Calculated properties

At the r²SCAN+SOC level, Mg<sub>4</sub>IrPtAl<sub>2</sub> in No. 187 shows a density of states within about 0.4 eV of the Fermi energy of 0.410 states/eV per atom.
According to r²SCAN+rVV10, a cadmium dopant on an aluminum site in Sr<sub>3</sub>Ga<sub>2</sub>Al<sub>2</sub> in No. 12 (substituted fraction x = 1/8) has a density of states within about 0.4 eV of the Fermi energy of 0.609 states/eV per atom.
According to r²SCAN, a neutral N interstitial in Co2Sb3 in R-3c (30-atom cell) (remark: doubtful: the average over energy may be far from the value at the Fermi level itself, and can even change the other way) has a density of states within about 0.4 eV of the Fermi energy of 0.601 states/eV per atom.
According to GGA-PBEsol, a hafnium dopant on a molybdenum site in Cr3Si-type Mo<sub>3</sub>Si (doped with 16.7% hafnium) has a density of states within about 0.4 eV of the Fermi energy of 0.463 states/eV per atom.
At the r²SCAN+SOC level, a niobium dopant on a tungsten site (next to 12 V and 2 W) in V<sub>13</sub>W<sub>3</sub> in No. 38 (substituted fraction x = 1/6) shows a density of states within about 0.4 eV of the Fermi energy of 1.385 states/eV per atom.
According to r²SCAN, PbTe<sub>2</sub> in No. 140 has a density of states within about 0.4 eV of the Fermi energy of 0.113 states/eV per atom.
At the r²SCAN+D3(BJ) level, the neutral calcium vacancy in CaAu<sub>3</sub>Al<sub>7</sub> in No. 167 (44-atom supercell) shows a density of states within about 0.4 eV of the Fermi energy of 0.336 states/eV per atom.
At the optB88-vdW level, the neutral tin vacancy in BaAu<sub>2</sub>SnSb in No. 119 (25-atom supercell) shows a density of states within about 0.4 eV of the Fermi energy of 0.393 states/eV per atom.
At the HSE level, a molybdenum dopant on a scandium site in Sc<sub>2</sub>SbSe in No. 166 (substituted fraction x = 1/14) shows a density of states within about 0.4 eV of the Fermi energy of 0.329 states/eV per atom.
At the BEEF-vdW level, Y<sub>5</sub>Ir<sub>2</sub> in No. 2 shows a density of states within about 0.4 eV of the Fermi energy of 1.012 states/eV per atom.
At the GGA-PBEsol level, a silver dopant on a gold site in Zr<sub>2</sub>AuAl<sub>2</sub> in No. 127 (substituted fraction x = 1/8) shows a density of states within about 0.4 eV of the Fermi energy of 0.443 states/eV per atom.
According to r²SCAN+rVV10+SOC, W2TiMoTe8 in P-6m2 has a density of states within about 0.4 eV of the Fermi energy of 0.222 states/eV per atom.
According to HSE, Sb substituting for Cr in Cr2B in I4/mcm (1 in 16) has a density of states within about 0.4 eV of the Fermi energy of 0.427 states/eV per atom.
According to HISS, a zinc dopant on an iron site (13-fold site) in epsilon-Fe<sub>5</sub>Al<sub>8</sub> (substituted fraction x = 1/10) has a density of states within about 0.4 eV of the Fermi energy of 0.263 states/eV per atom, a spin polarization P close to the Fermi level of -1.44 %, a total spin magnetic moment of the cell of 21.51 Bohr magnetons and a highest spin moment of any atom of 2.895 Bohr magnetons.
According to SOGGA, Cl substituting for S (3-fold site) in UMo6S8 in R-3 (6.25% Cl) has a density of states within about 0.4 eV of the Fermi energy of 0.470 states/eV per atom, a spin polarization P close to the Fermi level of 86.41 %, a total spin magnetic moment of the cell of 5 Bohr magnetons and a highest spin moment of any atom of 2.409 Bohr magnetons.
According to PBEsol+SOC, a gold dopant on an aluminum site in Ti<sub>3</sub>AlC<sub>2</sub> in No. 194 (doped with 25% gold) has a density of states within about 0.4 eV of the Fermi energy of 0.382 states/eV per atom.
At the HSE level, a tin dopant on an arsenic site (12-fold site) in Ca<sub>2</sub>Mg<sub>5</sub>As<sub>3</sub>N<sub>2</sub> in No. 139 (substituted fraction x = 1/12) shows a density of states within about 0.4 eV of the Fermi energy of 0.184 states/eV per atom.
According to r²SCAN, the neutral aluminum vacancy (5-fold site) in BaAuAl<sub>6</sub> in No. 123 (32-atom supercell) has a density of states within about 0.4 eV of the Fermi energy of 0.267 states/eV per atom.
At the r²SCAN+rVV10 level, an arsenic dopant on a silicon site (site 1 of 3) in Mn<sub>11</sub>Si<sub>5</sub> in No. 221 (substituted fraction x = 1/10) (remark: doubtful) shows a density of states within about 0.4 eV of the Fermi energy of 0.570 states/eV per atom, a spin polarization P close to the Fermi level of 32.64 %, a total spin magnetic moment of the cell of 10.9 Bohr magnetons and a highest spin moment of any atom of 2.810 Bohr magnetons.
According to rev-vdW-DF2, AgPdZnSi<sub>2</sub> in No. 5 has a density of states within about 0.4 eV of the Fermi energy of 0.270 states/eV per atom.
At the optB88-vdW level, Se substituting for S (4-fold site) in Rh3S8 in R-3 (1 in 24) shows a density of states within about 0.4 eV of the Fermi energy of 0.343 states/eV per atom.
According to MS1, S substituting for O in BaPtBiO6 in P312 (1 in 18) has a density of states within about 0.4 eV of the Fermi energy of 0.592 states/eV per atom.
According to GGA-PBEsol, In substituting for Zn in Mg3Pt4Zn in C2/m (1 in 4) (remark: doubtful) has a density of states within about 0.4 eV of the Fermi energy of 0.252 states/eV per atom.
At the GGA-PBEsol level, Pt2B in P63/mmc shows a density of states within about 0.4 eV of the Fermi energy of 0.496 states/eV per atom.